First-principles data

Within DD-r2SCANH with spin-orbit coupling, LuTaO4 (I41/a) is found to have a calculated Eg of 6.94 eV.
Within DD-r2SCANH with spin-orbit coupling, Ba2SiSe4 (P21/m, No. 11) is found to have a calculated Eg of 3.82 eV.